First-principles data

Compound	Symmetry	Case	Theory	Remark	Result
amorphous SiO2 with 4.1 Si-CH3 per nm²	-	N atom (in a molecule with no bond to the surface; bonded to 2 H and C) of intact adsorbed aniline, coverage 0.69 per nm²	PBEsol ΔSCF on r2SCAN+rVV10 geometries	not checked against measurements; one small patch, and a learned potential made the glass	ΔBE(N 1s) vs. N bonded to 2 H and C in C6H5NH2(g) -1.71 eV
gas-phase reaction TaO(OMe)3 → TaO(OMe)2 + OMe	-	-	CCSD(T)//PBE0-D3(BJ)	not checked against measurements	bond dissociation enthalpy (BDE) at 298 K 483.5 kJ/mol
the reaction RuO2* → RuO* + O* on Ru(0001) precovered with 3.9 O per nm²	-	1.02 nm² cell	rev-vdW-DF2	this method missed its lab check on clean surfaces' barriers; the layer rearranges into a higher form than its reference, and a lower one may exist; any barrier to entering the layer is left out	E_a,app (from the gas-phase reactant) -3.85 eV
Cs single atom on suspended monolayer h-BN with a single V_N defect	-	transition state for permeation through the layer	r2SCAN+rVV10	-	atom height above the monolayer mid-plane -0.17 Å; Bader effective charge of Cs, positive for electron loss 0.79 e; atomic moment of cesium by Hirshfeld analysis 0.23 μ_B; total magnetization 2 μ_B; shortest Cs–B distance d_min 2.41 Å; shortest Cs–N distance d_min 2.43 Å
otherwise H-terminated Si(001)-(2×1)	-	reaction B2H6(g) → BH3* + BH3(g) (dissociative adsorption; one BH3 stays on the Si atom) at the two atoms of one dimer (bare Si and bare Sb), A = 2.36 nm² per surface cell	RPBE//r2SCAN+rVV10	not checked against measurements; other bonds change too; the surface rearranged as it relaxed	overall reaction energy, from separated reactants to separated products 1.29 eV
zinc-blende indium monophosphide	F-43m	N interstitial	r2SCAN+rVV10	this charge state isn't settled	Bader charge on N for defect charge state q = +1 -1.65 e
breaking of the gallium–oxygen bond by HCl in water in the Ga(OH)2(H2O)–OZn(OH)(H2O)2 cluster model of indium, gallium, zinc or tin oxide (for example IGZO or ITO)	-	with 3 extra waters treated explicitly, 1 mol L⁻¹ preassembled etchant, metal first coordinates the incoming group	LC-ωPBE-D3(BJ)/SMD//B3LYP-D4	this method missed its lab check; the metal has fewer neighbors than in many solids, so may react far more easily than its film; the metal may hold too few waters; ωB97M-V's barriers on metals are below measured ones; forms with a further bridge, which can be much lower, were left out	largest free energy barrier at 25 °C measured from the reactants or any preceding minimum 39.7 kJ/mol; log10 of the Eyring rate constant per bond (s⁻¹) at 25 °C and 1 M preassociated etchant 5.8
Mg and Si co-doped wurtzite AlN (4.17% and 4.17% of cation sites, respectively)	-	fully relaxed Al44Mg2Si2N48 supercell, one special quasi-random structure	r2SCAN	the same calculation in r2SCAN+rVV10 missed its lab check	electronic dielectric constant in the basal plane 4.18; ε_zz^∞ (z ∥ c) 4.37